Simulation summary

formula & system & theory & remark & result \\
\hline
hydroxylated α-Al₂O₃(0001) (15.3 bridging OH/nm²) & surface Al atom (bonded to 5 O; 1.4 Å below the adsorbate-free surface's top heavy atom) beside intact adsorbed AlMe, coverage 0.73 per nm² & r2SCAN on r2SCAN+rVV10 geometries & at best metastable, as a reacted form is lower; a bond of the surface opens & atoms-in-molecules (AIM) charge on Al in the ground state 2.50 e; Q_Bader of Al (final state, incl. core-hole charge) 2.92 e \\
180° DW on (110) in tetragonal BaTiO₃ & at -2% biaxial strain across the polar axis & HSE06 on r2SCAN+rVV10 geometries & not checked against measurements & computed E_gap (of a single domain, on the supercell's k-mesh) 3.44 eV; computed E_gap (with the walls, on the supercell's k-mesh) 3.42 eV; upward shift of the valence band top from its single-domain position 0.01 eV; CBM relative to the single-domain CBM -0.01 eV \\
oxygen vacancy near the a-SiO₂/a-InGaZnO₄ interface (model 2) & 5.4 Å into the amorphous SiO2 from interface 1, total charge 0, reaction: Si-Si + H2S → Si-SH + H-Si & RPBE & one path at one site in one model; an end point may not be fully relaxed; not checked against measurements & formation energy of the final state from the neutral site and gas-phase H₂S 1.09 eV \\
loss of one F atom from adsorbed ZnF₂ to the W(110) surface, leaving ZnF* and F* & - & rev-vdW-DF2 & this method missed its lab check; an adsorbate has partly split; no saddle, as the path falls straight to the products & barrier along the proposed path, relative to the adsorbed reactant 0.00 eV \\